{"formula": "SrCuAl", "sg": "C2/m", "xc": "r²SCAN", "R(450 nm) [%]": 52, "R(550 nm) [%]": 57, "R(633 nm) [%]": 62, "R(650 nm) [%]": 62}
{"formula": "Pd8AgBi2", "sg": "Immm", "xc": "r²SCAN", "R(450 nm) [%]": 58, "R(550 nm) [%]": 62, "R(633 nm) [%]": 66, "R(650 nm) [%]": 66}
{"formula": "La3IrNSe", "sg": "P21/m", "xc": "r2SCAN+rVV10", "R(450 nm) [%]": 36, "R(550 nm) [%]": 30, "R(633 nm) [%]": 30, "R(650 nm) [%]": 30}
{"formula": "YAu3", "sg": "Pm-3n", "xc": "r²SCAN", "R(450 nm) [%]": 53, "R(550 nm) [%]": 53, "R(633 nm) [%]": 55, "R(650 nm) [%]": 55}
{"formula": "Ba2Ag3Zn4Sn", "sg": "P-4m2, tetragonal", "xc": "r²SCAN", "R(450 nm) [%]": 62, "R(550 nm) [%]": 68, "R(633 nm) [%]": 68, "R(650 nm) [%]": 68}
{"formula": "BaPdInSi2", "sg": "I4mm", "xc": "r²SCAN", "R(450 nm) [%]": 46, "R(550 nm) [%]": 50, "R(633 nm) [%]": 55, "R(650 nm) [%]": 58}
{"formula": "Mg3Pd4Au", "sg": "Pmmm, orthorhombic", "xc": "r²SCAN", "R(450 nm) [%]": 58, "R(550 nm) [%]": 61, "R(633 nm) [%]": 63, "R(650 nm) [%]": 64}
{"formula": "CaMgPtGa", "sg": "Cmc21", "xc": "r²SCAN", "R(450 nm) [%]": 45, "R(550 nm) [%]": 52, "R(633 nm) [%]": 67, "R(650 nm) [%]": 67}